{"compound": "BeZrTe", "space_group": "P-3m1", "method": "r2SCAN+rVV10", "calculated energy gap [eV]": 0.00}
{"compound": "trigonal Ba2ZnH6", "space_group": "No. 164", "method": "r2SCAN+rVV10", "calculated energy gap [eV]": 1.94}
{"compound": "trigonal Hf2Pb2B", "space_group": "No. 164", "method": "r2SCAN meta-GGA", "calculated energy gap [eV]": 0.00}
{"compound": "triclinic Ag15InSn7TcSe8S16", "space_group": "No. 1", "method": "r2SCANh", "calculated energy gap [eV]": 0.99}